Formula	Case	Functional	Remark	Activation enthalpy at 298 K (one step) [kJ mol⁻¹]
the gas-phase reaction Rh(MeCp)(chd) → Rh(cyclo[CH2CHCHCHCHCH]) + cyclo[C(CH3)CHCH2CHCH]	chd: 1,3-cyclohexadiene	CCSD(T)//PBE0-D3(BJ)	the same calculation in ωB97M-V missed its lab check on main-group barriers; the saddle lies below the separated products	308.8